Simulation summary

compound	space group	case	method	remark	result
indium gallium zinc oxide	R3m, no. 160	Ti replacing Zn, ordered host, defect charge +2, defect density 1E20/cm³, carrier scattering of phonons omitted, direction-averaged	r²SCAN + T-matrix and Boltzmann transport	this method missed its lab check on dopants that give free carriers; the real, disordered material conducts heat much less well	κ$_L$ (300 K, defect mass perturbation only) 24.4 W m-1 K-1
(001)Si/SiO$_2$ structure	-	O atom (bonded to 1 Si at 1.55 Å; 2.9 Å from the defect's centre; 3.7 Å into the amorphous SiO2 from the interface) at a Si dangling bond (backed by three O) with added O (charge -1; 3.0 Å into the amorphous SiO2 from the interface) in a stack	r²SCAN ΔSCF on HSE06 geometries	atoms' shifts narrowly missed their lab check; one small model of the interface; a bond of the stack has broken	O 1s core-level shift (CLS) referenced to the same atom in the defect-free cell -4.08 eV
O-precovered Mo(110) (8.0 O per nm²) with adsorbed SiH$_3$	-	1.12 nm² surface supercell	RPBE//rev-vdW-DF2	the same calculation in rev-vdW-DF2 missed its lab check on clean surfaces; the layer rearranges into a higher form than its reference, and a lower one may exist; an adsorbed state may be short-lived	E$_{form}$ using SiH$_4$ gas and H$_2$ gas as references -0.69 eV; shift in adsorption energy vs. the clean surface (positive if weaker) 0.92 eV
gas-phase dissociative electron attachment e⁻ + TaMeCl4 → TaMeCl3 + Cl⁻	-	-	r²SCAN-D4//ωB97X-D3(BJ)	not checked against measurements	thermochemical threshold E$_{th}$(0 K) 0.40 eV
gas-phase reaction GaMe(OH)2 → Ga(OH)2 + Me	-	-	a collision-limit estimate on CCSD(T)//PBE0-D3(BJ)	not checked against measurements	upper bound on log10(k∞/s⁻¹) at 200 °C -17.9; upper bound on log10(k∞/s⁻¹) at 300 °C -11.7; upper bound on log10(k∞/s⁻¹) at 400 °C -7.3
reaction CO* → C* + O* on Si-terminated hexagonal MoSi2(10-11)	-	-	r²SCAN+rVV10//rev-vdW-DF2	the same calculation in rev-vdW-DF2 missed its lab check	transition-state energy relative to the adsorbed reactant 1.08 eV; apparent activation energy relative to the gas-phase reactant -0.37 eV
(001)Si/Si$_2$N$_2$O structure	-	Si atom (bonded to 2 O at 1.62 Å and 2 N at 1.73 to 1.78 Å; 4.2 Å into the amorphous Si2N2O from the interface) in a stack	HSE06 ΔSCF	atoms' shifts narrowly missed their lab check; one small model of the interface; the frozen core made Si's shifts 12% too large in test molecules; includes this model's interface dipole	Si 2p core-level shift with respect to the mean binding energy in the silicon interior 3.25 eV
ion-pair production in the gas phase (e + HSO$_2$ → SO$_2$⁺ + H⁻ + e)	-	-	CCSD(T)//ωB97X-D3(BJ)	not checked against measurements	thermochemical threshold E$_{th}$(0 K) 12.27 eV
gas-phase dissociative ionization e⁻ + AuMe(CNMe) → Au(CNMe)⁺ + CH3 + 2 e⁻	-	CNMe: methyl isocyanide	PBE0-D3(BJ)//ωB97X-D3(BJ)	not checked against measurements	thermochemical threshold E$_{th}$(0 K) 9.78 eV
fluorinated bixbyite In2O3(111), with 3.4 bridging F per nm²	-	surface In atom (bonded to 3 O and 3 F; 1.5 Å below the surface's top heavy atom)	r²SCAN+rVV10	-	bond distance R(In–O) 2.11 Å; shortest In–F bond 2.21 Å; longest In–F bond length 2.22 Å
acetone adsorbed on Si(100)-(2×1), with one Cl on each dimer atom	-	non-dissociative adsorption, θ = 0.85 nm⁻²	r²SCAN+rVV10	at best metastable, as a reacted form is lower in r2SCAN+rVV10	shortest nonbonded distance from O of the adsorbed species to Cl of the substrate surface 3.18 Å
CH2N adsorbed on Al-terminated θ-CuAl2(001) precovered with 8.2 N per nm²	-	1.46 nm² cell	r²SCAN+rVV10//rev-vdW-DF2	the same calculation in rev-vdW-DF2 missed its lab check on clean surfaces; the surface itself rearranges; the layer rearranges into a higher form than its reference, and a lower one may exist; the search may have missed a lower arrangement of the layer; may include a further rebuilding of the surface	formation energy (gas-phase references: CH$_4$, NH$_3$, H$_2$) 0.20 eV; shift in adsorption energy vs. the clean surface (positive if weaker) -0.44 eV
gas-phase ion-pair formation e⁻ + InMe(OEt) → InMe⁺ + OEt⁻ + e⁻	-	-	B2GP-PLYP-D3(BJ)//ωB97X-D3(BJ)	not checked against measurements	thermochemical threshold E$_{th}$(0 K) 7.56 eV
gaseous TaCl5(py)⁻	-	doublet, anion of: pentachloro(pyridine)tantalum	ωB97X-D3(BJ)	-	min. Ta-Cl distance (centre to ligand) 2.362 Å; longest center-to-ligand Ta–Cl distance 2.425 Å; tantalum–nitrogen distance 2.315 Å; smallest angle between two Ta–Cl bonds at the same Ta atom 89 degrees; largest Cl–Ta–Cl bond angle 175 degrees; narrowest Cl–Ta–N angle 82 degrees
polar o-ZrO$_2$ with 6.25% of the cations replaced by Mg and 3.12% of the O sites left vacant as compensation	-	cell and ions relaxed to zero stress, single Zr$_{30}$Mg$_2$O$_{62}$ SQS cell	DFT (PBEsol)	not checked against measurements	K$_{VRH}$ 194 GPa; Hill average of the shear modulus, μ$_H$ 85 GPa
non-crystalline Al$_2$O$_3$ with 7.2 surface OH groups per square nanometer	-	reaction MoOF4 → MoOF3* + F* (with one of the surface's OH pulled off it and onto the Mo), 1.11 nm² surface unit cell	HSE06-D3(BJ)//r²SCAN+rVV10	r2SCAN+rVV10 missed its lab check on barriers; one patch of a glass that a learned potential made; the slab has a lower form	E$_{TS}$ relative to the separated reactants -0.62 eV